Computed values

According to CCSD(T) with measured sublimation enthalpies, the reaction Mo(CH2CHCHCH2)3(g) + 3 chd(g) → Mo(s) + 3 cyclo[CH2CH2CH2CH2CHCH](g) + 3 CH2CHCCH(g) (chd: 1,3-cyclohexadiene) has a reaction enthalpy at 298 K of 1.84 eV. At the ωB97M(2) with measured sublimation enthalpies level, the reaction Rh(MeCp)(chd)(g) + 33/2 H2(g) → Rh(s) + 12 CH4(g) (chd: 1,3-cyclohexadiene) (remark: the same calculation in ωB97M-V missed its lab check) shows a reaction enthalpy at 298 K of -11.65 eV. According to ωB97M-V with measured sublimation enthalpies, the reaction Ru(acac)3(g) + 19/2 O3(g) → Ru(s) + 9 CO2(g) + 6 CO(g) + 21/2 H2O(g) (acac: acetylacetonate) (remark: this method missed its lab check) has a reaction enthalpy at 298 K of -75.37 eV. At the CCSD(T) with measured sublimation enthalpies level, the reaction IrF6(g) + (CH3)3CNH2(g) → Ir(s) + CH3CCH(g) + HCN(g) + 6 HF(g) shows a reaction enthalpy at 298 K of -3.31 eV.